Simulation summary

reduced-density amorphous InGaZnO<sub>4</sub> (ρ = 4.75 g cm⁻³), Zn atom (neighbours O at 1.88, 1.89, 1.96 and 2.26 Å; nearest metal Ga at 2.83 Å; 3.77 Å from the defect) at interstitial H (charge +1; as a hydroxyl; nearest metals Ga at 2.2 Å, Zn at 2.3 Å, Zn at 2.4 Å, In at 3.1 Å and Ga at 3.1 Å) by r2SCAN ΔSCF (remark: not checked against measurements; a learned potential made the glass; includes a lasting rearrangement of the glass; without the cell's charged background, about 0.2 eV higher per unit of positive charge) => core-level Zn 2p binding-energy shift (relative to its element's mean in the defect-free film) 0.40 eV